Formula, Space group, Case, Method, Theoretical band gap [eV]
trigonal Li₂HfF₆ (lithium hexafluorohafnate), "P3̄1m, no. 162", at 6 gigapascals, r2SCAN meta-GGA, 8.35